rev-vdW-DF2 run on AlH(CH3) adsorbed on Al-terminated γ-TiAl(110) precovered with 17.5 Al per nm², 1.37 nm² cell finished: shortest Al_ads–Al_surf distance = 2.72 Å, minimum adsorbate–surface H–Al distance = 1.73 Å, aluminum–carbon bond length in the adsorbate = 1.97 Å, carbon–hydrogen bond length in the adsorbate = 1.10 Å, aluminum–hydrogen bond length in the adsorbate = 1.78 Å
rev-vdW-DF2 run on atomic Al adsorbed on Al-terminated RuAl(100) precovered with 14.9 Al per nm², 1.61 nm² cell (remark: the layer is metastable) finished: shortest Al_ads–Al_surf distance = 2.70 Å